B3PW91 predicts that V$_{4}$Co$_{4}$Si$_{3}$Ge in P$\bar{4}$3m (remark: doubtful: it includes the strain energy of another functional's geometry) has a ΔH$_{mix}$ relative to VCoGe (F$\bar{4}$3m) and VCoSi (F$\bar{4}$3m) of 1.086 meV atom⁻¹.